DFT results

formula	space group	case	method	remark	result
ZrTi3P2Se4	Pm, monoclinic	-	r2SCAN+D3(BJ)	-	average distance d_avg from Ti to the 6 nearest atoms 2.528 Å; average distance d_avg from Zr to the 6 nearest atoms 2.618 Å
CuGaSiO4	Imma, orthorhombic	-	GGA-PBEsol	without LO-TO splitting	highest phonon wavenumber at q = 0 (without LO–TO splitting) 856 1/cm
Zr2NbTe2	I4/mmm	-	r2SCAN+D3(BJ)	-	bulk modulus K 57 GPa
Sc6TaSbO2	Fm-3m	-	DFT-LDA	-	ΔH_f -1.54 eV/atom
Au2AgAl	P4/mmm, tetragonal	with the lattice vectors of Au2AgZn	r2SCAN+D3(BJ)	-	DOS within ~0.2 eV of E_F 0.233 states/eV per atom; mean Fermi speed 11.04 10⁵ m/s
Ga3AlBN5	R3m	-	r²SCAN	without LO-TO splitting	highest phonon wavenumber at q = 0 (without LO–TO splitting) 1109 1/cm
BaZrAs2O8	C2/m, monoclinic	-	GGA-PBEsol	-	calculated band-gap energy 3.76 eV
MgPb2SnS4	P2/m, monoclinic	uniaxial [100] strain of -1.2%	DFT-LDA	-	energy relative to the unstrained structure 0.640 meV/atom; uniaxial normal stress (compression negative) -0.745 GPa